Calculations on MnReIr8 (P4/m) (spins 120° spiral) with HSE06 hybrid DFT yield a net magnetic moment of 0.00 μB/atom.

Calculations on Ni3O2 (Cmcm) with DFT (PBEsol) yield a net magnetic moment of 0.44 μB/atom.

With r2SCAN meta-GGA, we obtain for ReMoNb$_2$Se$_8$ (P3m1) (on the lattice of Nb2MoReS8) a net magnetic moment of 0.16 μB/atom.

With HSE06 hybrid DFT, we obtain for trimanganese dinitride (Mn$_3$N$_2$) (I4/mmm) (remark: not the ground state) a net magnetic moment of 1.91 μB/atom.

Calculations on Fe$_2$MnCrZr$_2$ (Cmcm) with WC (remark: doubtful) yield a net magnetic moment of 0.47 μB/atom.

With PBEsol+SOC, we obtain for RuFeP2 (P21/m) a net magnetic moment of 0.06 μB/atom.

Calculations on dimanganese nitride (Mn$_2$N) (P$\bar{3}$1m) (spins up-up-down) with WC yield a net magnetic moment of 0.45 μB/atom.

Calculations on Cd$_3$V (Pm$\bar{3}$m) (-1% uniaxial strain along [110]) with PBEsol+SOC (remark: not the ground state) yield a net magnetic moment of 0.67 μB/atom.

With vdW-DF, we obtain for Na2CuF4 (P21/c) a net magnetic moment of 0.14 μB/atom.

With DFT-LDA, we obtain for FeMn (P6mm) a net magnetic moment of 2.97 μB/atom.

With DFT (PBEsol), we obtain for Co$_2$Ru$_3$Mo$_3$ (Pmm2) a net magnetic moment of 0.15 μB/atom.

With MN15-L, we obtain for InCoMn$_2$N (P4/mmm) (+2% biaxial strain in the (001) plane) a net magnetic moment of 1.55 μB/atom.

Calculations on FeZn2 (Pnma) with DFT-LDA yield a net magnetic moment of 0.69 μB/atom.

With r2SCAN meta-GGA, we obtain for Ni$_3$Pd$_3$Co$_4$ (P3m1) (+2% uniaxial strain along [11-20]) a net magnetic moment of 1.10 μB/atom.

With DFT-LDA, we obtain for rosiaite-type nickel(II) antimonate (P$\bar{3}$1m) (at 3 GPa) a net magnetic moment of 0.22 μB/atom.

Calculations on manganese aluminum (MnAl) (Pm$\bar{3}$m) (-0.75% uniaxial strain along [111]) with DFT-LDA yield a net magnetic moment of 0.88 μB/atom.